{"compound": "Zr4IrGa", "space_group": "I422", "system": "neutral boron at an interstitial site, 24-atom simulation cell, with respect to the elemental phases", "method": "DFT (PBEsol)", "ΔE_f [eV]": 0.42}
{"compound": "Cd5HgSeTe5", "space_group": "P3m1", "system": "neutral cadmium vacancy (site 5 of 5), 36-atom simulation cell, with respect to the elemental phases", "method": "HSE06 hybrid DFT", "remark": "doubtful: it includes the strain energy of another functional's geometry", "ΔE_f [eV]": 3.59}
{"compound": "Ga7AlN5P3", "space_group": "Pm", "system": "neutral nitrogen vacancy (site 2 of 5), 32-atom simulation cell, with respect to the elemental phases", "method": "HSE06 hybrid DFT", "remark": "doubtful: it includes the strain energy of another functional's geometry", "ΔE_f [eV]": 1.83}
{"compound": "Bi2Sb2S3Te3", "system": "neutral bismuth vacancy in a sheet, 20-atom simulation cell, with respect to the elemental phases", "method": "DFT (PBEsol)", "remark": "doubtful", "ΔE_f [eV]": 2.54}
{"compound": "Ti2Ru4PtAl3", "space_group": "R3m", "system": "neutral aluminum-on-titanium antisite (next to 6 Al, 1 Pt and 7 Ru), 30-atom simulation cell, with respect to the elemental phases", "method": "PET-OMAD-S (machine-learned potential)", "ΔE_f [eV]": 0.47}
{"compound": "Si8Ge5Sn3", "space_group": "P1", "system": "neutral Ge vacancy (site 2 of 5), 32-atom cell, from the pure elements", "method": "DFT (PBEsol)", "ΔE_f [eV]": 2.33}
{"compound": "CsNaPb2Br6", "space_group": "R3", "system": "neutral bromine-on-lead antisite (site 1 of 2), 40-atom simulation cell, with respect to the elemental phases", "method": "DFT-LDA", "remark": "doubtful: it includes the strain energy of another functional's geometry", "ΔE_f [eV]": 2.82}
{"compound": "Cu2ZnGeS3Te", "space_group": "Cm", "system": "neutral zinc-on-tellurium antisite, 32-atom simulation cell, with respect to the elemental phases", "method": "PET-OMat-S (machine-learned potential)", "ΔE_f [eV]": 1.37}
{"compound": "Sc2FeS4", "space_group": "I4_1/amd", "system": "neutral copper at an interstitial site, 28-atom simulation cell, with respect to the elemental phases", "method": "PET-OMat-S (machine-learned potential)", "ΔE_f [eV]": 0.56}
{"compound": "PbCl2", "space_group": "Fm-3m", "system": "neutral Pb interstitial, 24-atom cell, Pb-rich", "method": "r²SCAN+rVV10", "ΔE_f [eV]": 2.39}
{"compound": "Mg3Zn5O8", "space_group": "Pm", "system": "neutral oxygen vacancy (site 3 of 8), 32-atom simulation cell, with respect to the elemental phases", "method": "SevenNet-0 (machine-learned potential)", "ΔE_f [eV]": 6.02}
{"compound": "Sn2GeSi", "space_group": "P63mc", "system": "neutral Ge vacancy, 32-atom cell, from the pure elements", "method": "mBEEF", "remark": "doubtful: it includes the strain energy of another functional's geometry", "ΔE_f [eV]": 0.40}
{"compound": "In4NAs3", "space_group": "Amm2", "system": "neutral indium-on-arsenic antisite (site 1 of 2), 32-atom simulation cell, with respect to the elemental phases", "method": "DFT (PBEsol)", "ΔE_f [eV]": 1.30}
{"compound": "NbSnPtS6", "space_group": "P3m1", "system": "neutral sulfur vacancy (site 2 of 6), 36-atom simulation cell, with respect to the elemental phases", "method": "r2SCAN meta-GGA", "remark": "doubtful: it includes the strain energy of another functional's geometry", "ΔE_f [eV]": 1.75}
{"compound": "MgRuNiGa", "space_group": "Pmmm", "system": "neutral ruthenium-on-magnesium antisite, 32-atom simulation cell, with respect to the elemental phases", "method": "PET-OMat-S (machine-learned potential)", "ΔE_f [eV]": 1.01}
{"compound": "Ca2RuPt3Si4", "space_group": "P-4m2", "system": "neutral calcium-on-silicon antisite (site 2 of 3), 40-atom simulation cell, with respect to the elemental phases", "method": "rMS-RPBEl", "remark": "doubtful: it includes the strain energy of another functional's geometry", "ΔE_f [eV]": 1.42}